Calculated properties

| Formula | Symmetry | System | Method | Total spin moment per cell [Bohr magnetons] | Maximum local spin moment [Bohr magnetons] |
|---|---|---|---|---|---|
| Sc2GaAl3N6 | Cm, No. 8 | neutral V_Sc defect (site 1 of 2), 36-atom cell | r²SCAN | 3 | 0.536 |